Simulation summary

Within r2SCAN+rVV10, the reaction C12H28NSi* + H2O → SiMe2(nOct)(NMe2) + OH* at a full inhibitor layer of (dimethylamino)dimethyl(octyl)silane (bound by SiMe2(nOct)(NMe2) → SiC12H28N* + ½ H2; 1.3 per nm²) on Cu(111) (clean surface) (1.48 nm² cell) (remark: this method missed its lab check on layers' densities and losses; crowded by its periodic images) is found to have an activation barrier (from the adsorbed state) of 1.02 eV and a transition-state energy (relative to the separated reactants) of 0.63 eV. The reaction C3H9OSi* + H* → C3H10OSi at a full inhibitor layer of (dimethylamino)trimethylsilane (bound by SiMe3(NMe2) + H* → SiC3H9* + C2H7N; 3.1 per nm²) on hydroxylated monoclinic HfO2(-111), with 2.3 terminal OH and 2.3 bridging OH per nm² (1.31 nm² cell) was studied in optB88-vdW//r2SCAN+rVV10 (remark: r2SCAN+rVV10 missed its lab check on layers' densities and losses; a lower path may exist), where its activation barrier equals 0.93 eV. Within ωB97M-V//r2SCAN+rVV10, the reaction Co(C5H5)* + H2 → CoH* + CpH on methylated amorphous SiO2 (a model of SiOCH), with 2.8 Si-CH3 and 1.4 OH per nm², carrying the product of O-H* + CoCp2 → O-Co(C5H5)* + CpH (1.45 nm² cell) (remark: not checked against measurements; a spin crossing wasn't calculated; one patch of a glass that a learned potential made; the precursor's own reaction is doubtful; the slab may have a lower form) is found to have an activation barrier (from the adsorbed state) of 0.99 eV and a transition-state energy (relative to the separated reactants) of 1.20 eV. The reaction MoH(C5H5)2* + H2 → MoH2(C5H5)* + CpH on TiN(111), with a full layer of O in the places of the next N, and H on one O in three, carrying the product of O-H* + MoCp2H2 → O-MoH(C5H5)2* + H2 (0.93 nm² cell) was studied in optB88-vdW//r2SCAN+rVV10 (remark: not checked against measurements; from a constrained structure, not a true saddle; the precursor's own reaction is doubtful; the reference surface relaxed to a lower form), where its activation barrier (from the adsorbed state) equals 1.41 eV and its transition-state energy (relative to the separated reactants) equals 1.27 eV.